| crystal | symmetry | case | functional | remark | γ$_{surf}$ [J m⁻²] |
|---|---|---|---|---|---|
| RbBiF$_6$ (rubidium hexafluorobismuthate) | R$\bar{3}$, no. 148 | (11$\bar{2}$0)-oriented surface, 3.9 Å thin film | TM | doubtful: it includes the strain energy of another functional's geometry | 0.17 |
| Co$_2$Pd$_2$Ni$_5$ (100) | C2/m, no. 12 | 5.1 Å thin film | DFT (r2SCAN) | - | 2.49 |